DFT results

According to r2SCAN meta-GGA, the 193Ir Mössbauer spectrum of ZrIr4Zn2Ga (P4/mmm) has a QS(Ir) of 0.66 mm/s, an Ir-site V_zz of 4.16 ×10²¹ V/m² and a (V_xx − V_yy)/V_zz at the Ir site of 0.46. According to r2SCAN with HSE06 band edges, C substituting for O (C_O) in natrotantite (Na2Ta4O11) (18e site at (0.75, 0, 0.25), most favorable growth conditions for the defect) has a formation energy (charge +1, Fermi level at VBM) of 0.39 eV.